With rev-vdW-DF2, we obtain for the reaction MoOI2* → MoI2* + O* on Mo(110) (remark: this method puts whole depositions too far uphill; a bond is so stretched that an adsorbate may be little more than its pieces) a reaction energy (each species adsorbed separately) of -0.53 eV.
With r2SCAN+rVV10//rev-vdW-DF2, we obtain for RhF* dissociation to Rh* and F* on Rh(111) at a preadsorbed I coverage of 4.0 nm⁻² (simulation cell of 1.01 nm² in the surface plane) (remark: this method puts whole depositions too far uphill; the slab's lower magnetic state isn't used) a reaction energy (each species adsorbed separately) of 0.13 eV.
Calculations on the etch step HF(g) → F (on 1 Sn) + H (on 1 O) (HF splitting its H-F bond, starting over Sn and O) on bare (110) surface of rutile SnO₂ (lateral cell area of 1.29 nm²) with r2SCAN+rVV10 (remark: not checked against measurements; sensitive to the slab's thickness) yield a reaction energy (from the separated reactants to the product) of -2.30 eV.
With rev-vdW-DF2//r2SCAN+rVV10, we obtain for the reaction H2 → H* + H* on clean TiSi₂(001) with the C54 structure (lateral cell area: 1.57 nm²) (remark: not checked against measurements; the slab has a lower form) a reaction energy (from the separated reactants to the adsorbed products) of -0.45 eV.
With PBE0-D3(BJ) on r2SCAN+rVV10 geometries, we obtain for the reaction Si-O + H2 → Si-H + H-O of one molecule with one Si-O bond in phosphosilicate glass (P/Si molar ratio 0.125, simulated as Si₃₂P₄O₇₄) (one representative site, d(Si–O) = 1.62 Å, ∠Si–O–Si = 148°, attacked Si bound to 4 O, leaving O to 2 Si) (remark: the same calculation in r2SCAN+rVV10 missed its lab check on reaction energies; the glass is a bond-switching model) a reaction energy (from the free gas and the empty glass, negative if favourable) of 1.38 eV.
With RPBE//r2SCAN+rVV10, we obtain for the etch step *AlF + *F → AlF2(g) (the Al is an adatom, and takes F from the terrace) on Al(111) with 8.2 F per nm² on its terrace (1.10 nm² cell) (remark: not checked against measurements; other bonds change too; the initial surface has a lower form) a reaction energy (to the adsorbed products, before desorption) of -1.73 eV.
Calculations on decomposition of adsorbed CoH(PF₂)(PF₃) to adsorbed CoH(PF₂) and adsorbed PF₃ on Al/Co-terminated CoAl(110) with optB88-vdW//rev-vdW-DF2 (remark: this method puts whole depositions too far uphill) yield a reaction energy (each species adsorbed separately) of 0.01 eV.
Calculations on the reaction Cl* + H* → HCl(g) (recombinative desorption) at the two atoms of one dimer (Ge-Cl and Ge-H) on 2×1-reconstructed Si(001), otherwise H-terminated (2.36 nm² slab cell) with RPBE//r2SCAN+rVV10 (remark: not checked against measurements) yield a reaction energy (to the separated products) of 1.57 eV, a reaction energy (to the adsorbed products, before desorption) of 1.59 eV and a desorption energy of the gaseous product of -0.02 eV.
Calculations on the reaction CH3N(CH3)CH2CN(CH3)CH3* → CH3N(CH3)CH2C* + N(CH3)2* on Al/Ni-terminated NiAl(110) with rev-vdW-DF2 (remark: not checked against measurements) yield a reaction energy (each species adsorbed separately) of -0.20 eV.
With RPBE//rev-vdW-DF2, we obtain for the reaction CH2NH* → CH2N* + H* on Co(0001) (remark: not checked against measurements) a reaction energy (each species adsorbed separately) of -0.42 eV.
Calculations on the elementary step CH₃C(CH₃)NH* + * → CH₃C(CH₃)N* + H* on TaSi₂(101̄2) with Si termination with RPBE//rev-vdW-DF2 (remark: not checked against measurements) yield a reaction energy (each species adsorbed separately) of -0.51 eV.
With r2SCAN+rVV10, we obtain for the reaction [C2H3O2]* + Mo(CO)6 → [C2H3O2]Mo(CO)5* + CO at a full inhibitor layer of acetic acid (bound by AcOH + OH* → C2H3O2* + H2O; 3.4 per nm²) on a-SiO₂ slab with 4.1 surface OH per nm² (lateral cell area: 1.45 nm²) (remark: not checked against measurements; one patch of a glass that a learned potential made; the slab has a lower form) a reaction energy (from the separated reactants to the adsorbed products) of 0.21 eV and a reaction energy (from the separated reactants to the separated products) of 0.41 eV.
With RPBE//rev-vdW-DF2, we obtain for the reaction Ti(N(CH3)2)2(C2H4)Cl* → Ti(N(CH3)2)2Cl* + C2H4* on Al-terminated γ-TiAl(110) (remark: this method puts whole depositions too far uphill) a reaction energy (each species adsorbed separately) of 0.06 eV.
Calculations on the reaction AlH(CH3)2Cl* + Ti(CH3)Cl2* → Al(CH3)2Cl* + TiH(CH3)Cl2* on Al-terminated Al3Ti(110) with RPBE//rev-vdW-DF2 (remark: this method puts whole depositions too far uphill; an adsorbate has partly split) yield a reaction energy (each species adsorbed separately) of -0.26 eV.
Calculations on the reaction OH* + aniline → NHPh* + H2O on a-HfO₂ slab with 6.7 surface OH per nm² (lateral cell area: 1.19 nm²) with HSE06-D3(BJ)//r2SCAN+rVV10 (remark: not checked against measurements; one patch of a glass that a learned potential made) yield a reaction energy (from the separated reactants to the adsorbed products) of -0.48 eV, a reaction energy (from the separated reactants to the separated products) of 0.10 eV and a desorption energy of the gaseous product of 0.58 eV.
With optB88-vdW//rev-vdW-DF2, we obtain for CH₂OH dissociation into CH₂ and OH on the Si-terminated (011) surface of PtSi (lattice axes b < a < c) (remark: not checked against measurements) a reaction energy (each species adsorbed separately) of -1.05 eV.
With rev-vdW-DF2//r2SCAN+rVV10, we obtain for the reaction O-[C4H12NSi]* + WF6 → O-WF5* + [C4H12NSi]F at a full inhibitor layer of bis(dimethylamino)dimethylsilane (bound by SiMe2(NMe2)2 + H* → SiC4H12N* + C2H7N; 1.8 per nm²) on a-Al₂O₃ slab with 7.2 surface OH per nm² (lateral cell area: 1.11 nm²) (remark: not checked against measurements; one patch of a glass that a learned potential made; the slab has a lower form) a reaction energy (from the separated reactants to the adsorbed products) of -0.97 eV and a reaction energy (from the separated reactants to the separated products) of -0.51 eV.
With r2SCAN+rVV10, we obtain for the etch step F2(g) → F (on a further Si) + F (on the site's own Si and its neighbour Si), with the surface's Si-Si parted (the first reaction of F2 near the Si-H end group's bond of (*Si)2(*SiH)SiH) on Si(100)(2×1)-H, one H atop each dimer atom (lateral cell area of 1.18 nm²) (remark: not checked against measurements) a reaction energy (from the separated reactants to the product) of -5.95 eV.
With r2SCAN+rVV10//rev-vdW-DF2, we obtain for decomposition of adsorbed CHOH to adsorbed CH and adsorbed OH on Si/Ti-terminated Ti₅Si₃(0001) (remark: not checked against measurements; run without spin, with rev-vdW-DF2's change with spin added; the program warned about an electronic state) a reaction energy (each species adsorbed separately) of -2.54 eV.
With ωB97M-V//r2SCAN+rVV10, we obtain for the reaction N-H* + SiH3Cl → N-SiH2Cl* + H2 on amorphous Si₃N₄, surface groups: 4.3 NH₂/nm² + 4.3 NH/nm² (lateral cell area: 1.16 nm²) (remark: not checked against measurements; its edge-sharing tetrahedra may be unusually reactive; one patch of a glass that a learned potential made; other bonds change too; the slab has a lower form) a reaction energy (from the separated reactants to the adsorbed products) of -1.20 eV, a reaction energy (from the separated reactants to the separated products) of -1.08 eV and a desorption energy of the gaseous product of 0.11 eV.
With r2SCAN+rVV10//rev-vdW-DF2, we obtain for the reaction SiCl* → Cl* + Si* on Ni/Si-terminated NiSi(010) (axes b < a < c) (remark: not checked against measurements) a reaction energy (each species adsorbed separately) of -0.08 eV.
With optB88-vdW//rev-vdW-DF2, we obtain for the reaction cyclo[C(CH2CH3)CH(O)CHCHCHCH]* + O* → cyclo[C(CH2CH2)CH(O)CHCHCHCH]* + OH* on Ru(10-15) (remark: not checked against measurements) a reaction energy (each species adsorbed separately) of 0.06 eV.
With optB88-vdW//r2SCAN+rVV10, we obtain for the reaction [C2H3O2]* + Ru(tmm)(CO)3 → [C2H3O2]Ru(tmm)(CO)2* + CO (Ru(tmm)(CO)3 = tricarbonyl(trimethylenemethane)ruthenium) at a full inhibitor layer of acetic acid (bound by AcOH + OH* → C2H3O2* + H2O; 3.9 per nm²) on a-Ta₂O₅ slab with 4.7 surface OH per nm² (lateral cell area: 1.27 nm²) (remark: not checked against measurements; one patch of a glass that a learned potential made; the slab has a lower form) a reaction energy (from the separated reactants to the adsorbed products) of 0.21 eV and a reaction energy (from the separated reactants to the separated products) of 0.59 eV.
Calculations on the reaction CHNH2* → CHNH* + H* on Mo/Si-terminated tetragonal MoSi2(110) with r2SCAN+rVV10//rev-vdW-DF2 (remark: not checked against measurements) yield a reaction energy (each species adsorbed separately) of -0.64 eV.